Simulation summary

1. PtNiFe6N2 in Fm-3m: GGA-PBEsol (remark: doubtful: two programs disagree under PBEsol) compression modulus 226 GPa
2. Ir2Cu3Al3 in P3m1, neutral Cu vacancy (next to 4 Al, 3 Cu and 4 Ir), 32-atom cell, from the pure elements: HSE (remark: doubtful: it includes the strain energy of another functional's geometry) E_f 0.44 eV
3. HfNb2Te6 in C2/m, sheet, 2 layers: r²SCAN+rVV10 cleavage energy Ecl 0.15 J/m2
4. AlGaSc in P-6m2, point defect Cd_Ga, site fraction 1/12: OFR2 (remark: doubtful) near-Fermi-level density of states (DOS, window half-width ≈ 0.4 eV) 0.378 states/eV per atom